[HSE06 hybrid DFT] Zr6PtGe2 [P31m], neutral zirconium vacancy (V_Zr) (11-fold site), 27-atom cell: DOS within ~0.4 eV of EF = 0.778 states/eV per atom
[DFT (PBEsol)] LaCu2F8 [I422]: DOS within ~0.4 eV of EF = 0.271 states/eV per atom, degree of spin polarisation around EF = 83.34 %, largest local magnetic moment (spin contribution) = 0.334 Bohr magnetons
[DFT (PBEsol)] BaMgAg2In [I-4m2]: DOS within ~0.4 eV of EF = 0.574 states/eV per atom
[r2SCAN meta-GGA] NbMnAs [P-62m], neutral antisite manganese on the arsenic sublattice (Mn_As) (next to 3 Mn and 6 Nb), 27-atom cell (remark: not the ground state; doubtful: the cells may be in different spin or electronic states, so their differences needn't come from the stated change): DOS within ~0.4 eV of EF = 0.651 states/eV per atom, degree of spin polarisation around EF = 5.67 %, total spin moment per cell = 27.79 Bohr magnetons
[r²SCAN+D3(BJ)+SOC] Hf3TiAl8 [R3m], scandium on the titanium site (Sc_Ti), 1 in 4: DOS within ~0.4 eV of EF = 0.350 states/eV per atom
[r2SCAN meta-GGA] IrNi2 [I4/mmm], platinum on the iridium site (Pt_Ir), 5.88% Pt: DOS within ~0.4 eV of EF = 1.588 states/eV per atom
[HSE06 hybrid DFT] SrAuCuGe2 [I-4m2], Al substituting for Ge, 1 in 10: DOS within ~0.4 eV of EF = 0.277 states/eV per atom
[DFT-LDA] Ti4Al7Ge [C2], far pair: DOS within ~0.4 eV of EF = 0.512 states/eV per atom